Task: estimate the TPSSh result for antipolar orthorhombic zirconia (applied [010]–[001] shear of +1.5%).
Answer: calculated energy gap 4.79 eV
When ZrO2 (phase not stated) is measured, the band gap is 5.8 eV (gate oxide).

Task: estimate the HSE06+D3(BJ) result for TiSn3TeS7 in Pm.
Answer: calculated energy gap 0.00 eV

Task: estimate the HSEsol result for beta-lead(II) oxide in Pbcm (0.5 GPa).
Answer: calculated energy gap 2.93 eV
When PbO (massicot, Pbcm) at ambient pressure is measured, the band gap is 2.8 eV.

Task: estimate the hybrid DFT (HSE06) result for MgZrTe2 in P6_3/mmc (1 GPa).
Answer: calculated energy gap 0.50 eV

Task: estimate the SOGGA result for Nb4Ni3 in P6/mmm (cell parameters taken from Nb4Au3).
Answer: calculated energy gap 0.00 eV

Task: estimate the DFT-PBEsol result for Ti3Pd5 in P4/mmm (uniaxially strained by +2.4% along [100]).
Answer: calculated energy gap 0.00 eV

Q: What does DD-RSH-CAM give for ordered MgSn0.5Si0.5As2 in I-4?
A: The calculated energy gap is 1.77 eV.

Task: estimate the optB88-vdW result for ordered Pb2SnS1.5Se1.5 in Cm (biaxially strained by -0.5% in the (100) plane).
Answer: calculated energy gap 0.46 eV

Q: What does HSE12 give for Al6Ge5 in R-3c?
A: The calculated energy gap is 1.01 eV.

Task: estimate the hybrid DFT (HSE06) result for ZnSnAsP in I2_12_12_1 (uniaxially strained by +2.4% along [100]).
Answer: calculated energy gap 1.08 eV

Q: What does r²SCAN+D3(BJ) give for HfTi2Se6 in P-31c?
A: The calculated energy gap is 0.00 eV.

Task: estimate the hybrid DFT (HSE06) result for NaBaVF6 in P312 (-0.5% biaxial strain in the (0001) plane).
Answer: calculated energy gap 3.72 eV